The (101̄0) facet of Ti₆In₂O (space group P3̄m1, No. 164) (thickness t = 20.3 Å) was studied in r²SCAN, where its work function φ equals 4.19 eV.
The (100) facet of TmFe₂Si₂ (space group I4/mmm, No. 139) (thickness t = 3.9 Å) was studied in PBEsol, where its mean NN distance equals 2.401 angstrom, its separation of the film's two opposite outermost atomic planes equals 2.564 angstrom and its closest atom–atom distance equals 2.320 angstrom.